Computed values

Task: estimate the r2SCAN meta-GGA result for a (110)-oriented intermetallic LaZn4 surface in Cmcm, No. 63 (21.3 Å film).
Answer: work function 3.55 eV